| Formula | Symmetry | Case | Functional | Remark | E_surf [J m⁻²] |
|---|---|---|---|---|---|
| (100) Zn₅S₂Te₃ surface | I-4m2 | 8.2 Å film | PET-OMat-S (machine-learned potential) | - | 0.24 |
| (110) Sc₂NiAl surface | P4/mmm | 6.8 Å film | PBEsol | - | 1.54 |
| (311) L12 FePd₃ surface | Pm-3m | 3.5 Å film | AM05 | doubtful: it includes the strain energy of another functional's geometry | 2.11 |
| Y2SSe2 | Immm | (010) surface, 11.2 Å film | LDA | doubtful: it includes the strain energy of another functional's geometry | 0.54 |
| (11-20) MoPd₃ surface | R-3m | 11.0 Å film | PBEsol | - | 2.16 |
| MgSnSi2O6 | C2/c | (001) surface, 5.1 Å film | PBEsol | - | 0.64 |
| CrSi (chromium monosilicide) | P4/nmm | (110) facet, 10.6 Å film | LDA | doubtful: it includes the strain energy of another functional's geometry | 2.10 |
| (0001) La₂Pt₆Zn surface | P-3m1 | 12.1 Å film | BEEF-vdW | doubtful: it includes the strain energy of another functional's geometry | 0.79 |
| (311) RuRh₃ surface | Pm-3m | 9.1 Å film | MACE-MPA-0 (machine-learned potential) | - | 2.51 |
| Sc2CoSiGe | C2/m | (001) surface, 8.3 Å film | MACE-MPA-0 (machine-learned potential) | - | 1.19 |
| (11-20) Ta₂MoCrN₄ surface | P-6m2 | 7.1 Å film | PBEsol | - | 2.72 |
| (110) Ba₄GeBr₄ surface | C2/m | 13.5 Å film | GAM | doubtful: it includes the strain energy of another functional's geometry | 0.38 |
| CuAl5 | Pmmm | (110) surface, 9.0 Å film | HSE06 | doubtful: it includes the strain energy of another functional's geometry | 0.85 |
| (10-10) Ag₂PbMnCl₆ surface | R-3 | 7.7 Å film | r²SCAN+rVV10 | doubtful: it includes the strain energy of another functional's geometry | 0.26 |
| (110) W₂PtPd₃ surface | Pmm2 | 4.5 Å film | r²SCAN | - | 2.01 |
| (110) CoCu₃Al surface | I4mm | 5.6 Å film | r²SCAN | - | 1.59 |
| (100) Cd₄HgTe₅ surface | I-4m2 | 9.2 Å film | r²SCAN | - | 0.24 |
| MgCd3STe3 | P3m1 | (11-20) surface, 4.5 Å film | N12-SX | doubtful: it includes the strain energy of another functional's geometry | 0.15 |
| (11-20) SnSi₈C surface | R3m | 7.5 Å film | SCAN+rVV10 | doubtful: it includes the strain energy of another functional's geometry | 1.04 |
| (001) PtBiS surface | P2₁3 | 12.6 Å film | HSEsol+SOC | doubtful: it includes the strain energy of another functional's geometry | 0.42 |
| (001) K₂NbCl₂Br₄ surface | C2/m | 5.9 Å film | r²SCAN | - | 0.08 |
| (010) La₆SbTe₃S₂ surface | C2/m | 6.5 Å film | PBEsol | - | 0.91 |
| (001) Sc₂TaNbGe₂ surface | P-4m2 | 14.7 Å film | r²SCAN | - | 1.09 |
| (010) NbTi₅C₆ surface | C2/m | 9.2 Å film | r²SCAN+SOC | doubtful: it includes the strain energy of another functional's geometry | 3.78 |
| (101) TiCo₈ surface | I4/mmm | 9.5 Å film | PET-OMat-S (machine-learned potential) | - | 2.56 |
| Zr2Zn2GaAl | P-6m2 | (11-20) surface, 8.5 Å film | r²SCAN | - | 1.75 |
| (11-20) Nb₂CN surface | P-6m2 | 6.0 Å film | PET-MAD-S 1.6 (machine-learned potential) | - | 3.08 |
| (11-20) SrSnS₃ surface | R-3 | 13.6 Å film | r²SCAN | - | 0.35 |
| CrAs2 | Cmc21 | (110) surface, 8.8 Å film | rMS-RPBEl | doubtful: it includes the strain energy of another functional's geometry | 0.92 |
| ZnGePAs | Cc | (010) surface, 15.7 Å film | OFR2 | doubtful: it includes the strain energy of another functional's geometry | 0.80 |
| (110) K₅HBr₄ surface | I4/mmm | 13.0 Å film | BEEF-vdW | doubtful: it includes the strain energy of another functional's geometry | 0.13 |
| (010) Ag₂SnSSe₂ surface | Cmc2₁ | 7.2 Å film | HSE06 | - | 0.14 |